sapphire (aluminum(III) oxide), Ge incorporated on the Al sublattice next to an Al vacancy defect (Ge_Al–Vac_Al), charge -1, spin 1/2, about C1 symmetry, nucleus: Al with 6 O at 1.83 to 1.96 Å, 1.87 Å from the atom with the most spin
functional: hybrid DFT (HSE06)
remark: the isotropic part lacks core polarization
isotropic hyperfine parameter a for ²⁷Al: -24.4 MHz
²⁷Al anisotropic hyperfine constant b (A∥ = a + 2b): 1.26 MHz

aluminium nitride, N self-interstitial (N_i), charge -2, spin 1/2, about Cs symmetry, nucleus: Al with 4 N at 1.75 to 1.92 Å, 1.75 Å from the atom with the most spin
functional: PBEsol on HSE06 geometries
remark: this charge is never the stable one; the isotropic part lacks core polarization
isotropic hyperfine parameter a for ²⁷Al: -14.3 MHz
²⁷Al anisotropic hyperfine constant b (A∥ = a + 2b): 2.48 MHz